Calculated properties

We ran r2SCAN on monoclinic Y2HfZrN4 (P2/m) and found that its average DOS within approximately ±0.4 eV of the Fermi level is 0.223 states/eV per atom.